Computed values

Compound & Symmetry & System & Theory & Remark & Defect formation energy [eV] \\
\hline
Sr$_2$PtAl & R3m & V$_\text{Al}^{0}$ defect, 28-atom supercell, referenced to the pure elements & DFT-PBEsol & - & 1.10 \\
Ba$_2$Au$_3$Sn$_4$Ge & P$\bar{4}$m2 & Ge$_\text{Sn}^{0}$ defect (site 1 of 3), 30-atom supercell, referenced to the pure elements & DFT-PBEsol & - & 0.37 \\
BaSrGa4O8 & Imm2 & neutral Ga vacancy, 28-atom cell, from the pure elements & hybrid DFT (HSE06) & doubtful: it includes the strain energy of another functional's geometry & 10.09 \\
NbPtS$_3$Se & Pm & V$_\text{S}^{0}$ defect (site 1 of 3), 24-atom supercell, referenced to the pure elements & rev-vdW-DF2 & - & 1.42 \\
YSiO & R-3m & neutral N interstitial, 24-atom cell, from the pure elements & hybrid DFT (HSE06) & doubtful: it includes the strain energy of another functional's geometry & 1.12 \\
Ca$_3$LaZn$_8$ & P3 & V$_\text{Ca}^{0}$ defect (next to 3 Ca, 1 La and 12 Zn), 36-atom supercell, referenced to the pure elements & hybrid DFT (HSE06) & doubtful: it includes the strain energy of another functional's geometry & 1.11 \\
Fe7Rh & R-3m & neutral Fe vacancy (next to 13 Fe and 1 Rh), 32-atom cell, Fe-rich & DFT-PBEsol & - & 2.23 \\
ScNbRuRh & F$\bar{4}$3m & Ru$_\text{Sc}^{0}$ defect, 32-atom supercell, referenced to the pure elements & PET-OMat-S (machine-learned potential) & - & 1.81 \\
AgS$_2$ & Pa$\bar{3}$ & V$_\text{Ag}^{0}$ defect, sulfur-rich, 24 atoms/cell & DFT-PBEsol & - & 0.59 \\
HfTa$_2$WSi$_2$ & Fmm2 & Si$_\text{Ta}^{0}$ defect, 36-atom supercell, referenced to the pure elements & PET-OMAD-S (machine-learned potential) & - & 1.64 \\
Sc$_3$Pt$_2$Sn$_3$ & P31m & Sc$_\text{Sn}^{0}$ defect, 24-atom supercell, referenced to the pure elements & r2SCAN+SOC & doubtful: it includes the strain energy of another functional's geometry & -0.36 \\
Ge2SSe & - & neutral Se vacancy in a sheet, 32-atom cell, from the pure elements & hybrid DFT (HSE06) & doubtful: it includes the strain energy of another functional's geometry & 2.07 \\
Fr$_2$HgF$_6$ & Fm$\bar{3}$m & Hg$_\text{i}^{0}$ defect, 36-atom supercell, referenced to the pure elements & DFT-PBEsol & - & -4.97 \\
Y$_3$ZnAl$_2$ & P4/mmm & V$_\text{Al}^{0}$ defect, 24-atom supercell, referenced to the pure elements & MACE-MPA-0 (machine-learned potential) & - & 1.38 \\
La$_2$Cu$_4$Ga$_3$Sn & P$\bar{4}$m2 & Cu$_\text{Ga}^{0}$ defect (4-fold site), 30-atom supercell, referenced to the pure elements & DFT-PBEsol & doubtful & 0.80 \\
NiCuAl2 & Cm & neutral Al vacancy (next to 9 Al and 3 Ni), 36-atom cell, from the pure elements & DFT (r2SCAN) & - & 1.52 \\
Pt$_4$Pd$_4$Bi & I4/mmm & V$_\text{Pd}^{0}$ defect, 27-atom supercell, referenced to the pure elements & DFT-PBEsol & - & 0.94 \\
CaMg2Cu4 & I4/mmm & neutral Ca vacancy, 28-atom cell, from the pure elements & PET-OMAD-S (machine-learned potential) & - & 2.77 \\
IrRhCuSi & F-43m & neutral Cu vacancy, 32-atom cell, from the pure elements & r2SCAN+SOC & - & -0.07 \\
ordered Mg$_{0.875}$Zn$_{0.125}$O & P4/mmm & V$_\text{Mg}^{0}$ defect (site 4 of 4), 32-atom supercell, referenced to the pure elements & OFR2 & - & 7.55 \\
MnSnIn$_4$S$_8$ & R3m & Sn$_\text{S}^{0}$ defect (next to 3 In and 1 Sn), 28-atom supercell, referenced to the pure elements & DFT (LDA) & not the ground state; doubtful: it includes the strain energy of another functional's geometry & 2.47 \\
Cs$_2$ScCoBr$_6$ & P$\bar{3}$m1 & V$_\text{Br}^{0}$ defect, 30-atom supercell, referenced to the pure elements & DFT (r2SCAN) & - & 3.68 \\
Mg2RhBiO6 & R3 & neutral Mg vacancy (site 2 of 2), 40-atom cell, from the pure elements & MACE-MPA-0 (machine-learned potential) & - & 5.90 \\
ZnAl$_5$S$_8$ & I$\bar{4}$m2 & Zn$_\text{S}^{0}$ defect (next to 3 Al and 1 Zn), 28-atom supercell, referenced to the pure elements & vdW-DF2 & doubtful: it includes the strain energy of another functional's geometry & 4.26 \\